Within r²SCAN, Hf₂TiZrO₈ (P4̄2m, No. 111) (remark: doubtful: the cell and its end members may not have kept one structure) is found to have a formation energy referenced to the P4̄2m phases of Hf₃ZrO₈ and Ti₃ZrO₈ of -30.91 meV atom⁻¹.